Simulation summary

We ran HSE on TlBa6Lu2Ta3O18 (space group #12) and found that its computed band-gap energy (incl. SOC) is 4.27 eV.